First-principles data

BaHfV2O8 [P-3m1], +2% biaxial strain in the (10-10) plane / DFT (LDA) / calculated direct band gap 3.016 eV